Simulation summary

Compound  Symmetry  Case  Functional  Remark  Result
hydroxylated monoclinic HfO2(-111) surface (2.3 terminal OH/nm², 2.3 bridging OH/nm²)  -  surface O atom (bonded to 2 Hf, and to Hf of the adsorbate; 0.6 Å below the adsorbate-free surface's top heavy atom) beside the adsorbed product of the step (O)2Hf(NMe2)2* + H2O → (O)2Hf(NMe2)(OH)* + HNMe2 (earlier: Hf(NMe2)4 binds at O-H and loses NMe2 as HNMe2, then the grafted group loses NMe2 as HNMe2 to another O-H), adsorbed at an areal density of 0.76/nm²  HSE06 ΔSCF on r²SCAN+rVV10 geometries  its lab check passed, but had no case like this; the product may have lower forms  oxygen 1s ionisation energy referred to the adsorbate-free surface's vacuum level after calibration against a single measured line 535.32 eV; O 1s binding energy shift relative to the substrate peak 0.12 eV
bulk MgCl2  R-3m  etch reaction MgCl2(s) + 2 HCOOH(g) → Mg(HCOO)2(g) + 2 HCl(g)  r²SCAN+rVV10  -  overall reaction energy per atom removed 2.23 eV
gas-phase reaction Zr(tBu)(NMe2)3 → ZrH(NMe2)3 + Me2C=CH2  -  -  transition-state theory on CCSD(T)//PBE0-D3(BJ)  not checked against measurements  decadic logarithm of k∞ in s⁻¹ at a temperature of 200 °C -1.6; decadic logarithm of k∞ in s⁻¹ at a temperature of 300 °C 1.0; decadic logarithm of k∞ in s⁻¹ at a temperature of 400 °C 2.8
elementary step CHC(CH)O* + * → CHCO* + CH* on Ru(10-15)  -  -  harmonic transition-state theory on optB88-vdW//rev-vdW-DF2  the same calculation in rev-vdW-DF2 missed its lab check on barriers  log₁₀ of the forward rate constant kf (s⁻¹) at 200 °C 3.2; log₁₀ of the forward rate constant kf (s⁻¹) at 300 °C 5.0; log₁₀ of the forward rate constant kf (s⁻¹) at 400 °C 6.3; log10 of the reverse reaction rate per site in s⁻¹ at unit coverages and 300 °C -0.3
fluorinated α-Al2O3(0001), with 15.3 F per nm²  -  reaction Al* + 3 F* + 3 Hhfac(g) → Al vacancy + Al(hfac)3(g) + 3 HF(g) at a top Al atom (originally bonded to 3 O and 3 F), 1.37 nm² cell  HSE06-D3(BJ)//r²SCAN+rVV10  r2SCAN+rVV10 missed its lab check on which materials etch  overall reaction energy per atom removed 3.14 eV
a-SiO2 with 4.1 surface OH sites per nm²  -  etch step (*O)3SiF + H2S(g) → (*O)2SiF(SH) + *OH (H2S breaking the Si-O back bond), central Si with r(Si–F) = 1.58 Å and r(Si–O) = 1.60, 1.61, 1.63 Å before reaction, scissile bond 1.63 Å, A_cell = 1.45 nm²  HSE06-D3(BJ)//r²SCAN+rVV10 with a ωB97M-V cluster correction  not checked against measurements; one patch of a glass that a learned potential made; one site of one small amorphous model; the reference surface relaxed to a lower form; the surface is metastable, as it has a lower form  ΔE_ads prior to reaction (< 0 when bound) -0.45 eV; reaction energy ΔEr (product relative to isolated reactants) -0.35 eV
aqueous cleavage of the B-N bond of B(OH)2-NHB(NH2)2 (a cluster model of boron nitride) by acid hydrolysis with H3O⁺  -  3 additional explicit water molecules, 1 M etchant, associative mechanism  ωB97M-V/SMD//B3LYP-D4  this method missed its lab check  Eel(reactant complex) − Eel(separated reactants) -83.1 kJ mol⁻¹; electronic energy of the B–O bond-forming first transition state with respect to the separated reactants -35.8 kJ mol⁻¹; ΔEel (separated reactants → INT1 adduct) -65.6 kJ mol⁻¹; electronic energy ΔE of the second TS (transfer of H) measured from the separated reactants -50.3 kJ mol⁻¹; electronic energy of the adduct intermediate IM2 with respect to the separated reactants -65.2 kJ mol⁻¹; electronic energy of the third saddle point (B-N breaking) relative to the separated-reactant limit -67.7 kJ mol⁻¹
clean Si(001)-2×1 at an in-plane strain of −1.5%  -  reaction Si2H6(g) → Si2H5* + H* (dissociative adsorption) at the two atoms of one dimer (bare Si and bare Si), periodic surface cell, 2.29 nm²  rev-vdW-DF2//r²SCAN+rVV10  not checked against measurements  adsorption energy of the reactant before it reacts (negative values mean binding) -0.60 eV; ΔE_rxn from the separated reactants to the product -2.28 eV
Co  P6_3/mmc  randomly distributed substitutional Si on Co sites, 6.2 for every 100 sites of the host lattice, starting from ferromagnetic order, stationary atoms, mean over transport directions, conductivities of both spins summed  r²SCAN + Kubo-Greenwood on PBEsol geometries  not checked against measurements; spin mixing could raise it; this functional tends to overestimate metals' moments  residual electrical resistivity 30.0 μΩ·cm; concentration-normalised residual resistivity of the defects 4.8 μΩ cm per % of sites
4H-SiC with SiO2 films on its polar faces  -  C atom (bonded to 4 Si at 1.86 to 1.90 Å; 0.7 Å into the 4H-SiC from the interface at the C face (000-1) of 4H-SiC) in a stack  PBEsol ΔSCF on HSE06 geometries  atoms' shifts narrowly missed their lab check; one small model of the interface  C 1s binding energy shift relative to the average inside the 4H-SiC 0.20 eV; initial-state C 1s binding-energy shift, referenced to the average in the 4H-SiC interior -0.02 eV; core-hole screening contribution to the C 1s shift with respect to the average line in the interior of the 4H-SiC 0.22 eV
bare Pt(111) slab  -  reaction Hf(NMe2)4 → C8H23HfN4* + H* (by C-H scission; Hf(NMe2)4 = tetrakis(dimethylamido)hafnium), simulation cell cross-section 1.07 nm²  optB88-vdW//r²SCAN+rVV10  r2SCAN+rVV10 missed its lab check on barriers; its electronic state is in doubt  activation barrier from the adsorbed state 0.75 eV; transition-state energy referenced to the reactants at infinite separation -2.91 eV
low-density amorphous structure of InGaZnO4 at 5.53 grams per cubic centimetre  -  O atom (bonded to 2 Ga and 1 Zn; 3.86 Å from the defect) at an O vacancy holding two H (charge +2; as one H on metal and a hydroxyl; the missing O was bonded to 1 In, 1 Ga and 1 Zn; nearest metals Zn at 1.9 Å, In at 2.1 Å, Ga at 2.7 Å, Zn at 3.4 Å and Zn at 3.4 Å)  LAK on r²SCAN geometries  such values missed their lab check; a learned potential made the glass  ¹⁷O quadrupole coupling C_Q (eQV_zz/h) 4.70 MHz
polar orthorhombic (Pca21) ZrO2 with Al on 18.8% of the cation sites and compensating vacancies on 4.69% of the O sites  -  unstressed, one Zr26Al6O61 SQS, uniform polarization inversion, polar → tetragonal → reversed polar  r²SCAN+rVV10  not checked against measurements; the polar phase is strongly distorted; the tetragonal structure is distorted; the reversed state isn't stable  energy barrier to attain the tetragonal phase 7.3 meV per formula unit
H3PO4-aided reaction of Si(OH)2F-NHSiH3 (SiN cluster model) with liquid water to break the Si-N bond  -  3 additional explicit water molecules, 1 M etchant, associative mechanism  PBE0-D3(BJ)/SMD//B3LYP-D4  this method missed its lab check; in ωB97M-V/SMD it lies below a neighboring minimum, so is no barrier from that side  relative Gibbs energy of the third transition state (hydrogen transfer, 25 °C, separated reactants = 0) 28.7 kJ mol⁻¹
initially bare W(110), after adsorbing 4.7 Cl per nm²  -  0.85 nm² cell  RPBE//r²SCAN+rVV10  r2SCAN+rVV10 missed its lab check on level shifts  electronic work function 4.19 eV; Φ(modified) − Φ(unmodified) -0.45 eV
non-crystalline In–Ga–Zn oxide with [In]:[Ga]:[Zn] = 2:1:3  -  O atom (bonded to 2 In, 1 Ga and 1 Zn at 1.91 to 2.38 Å), defect-free, melt-quenched sample 1  r²SCAN with semicore states  such values missed their lab check; a learned potential made the glass  ¹⁷O quadrupole coupling C_Q (eQV_zz/h) 3.65 MHz